Simulation summary

[r²SCAN+SOC] ordered In0.25Ga0.75Sb0.5As0.5 [Pm, #6]: excess enthalpy over a mechanical mixture of Pm InGa3Sb4 and Pm InGa3As4 = 29.09 meV per atom